O$_{6}$Pb$_{2}$SnTi [P4mm] by LDA -> conduction-band effective mass 0.46 m_0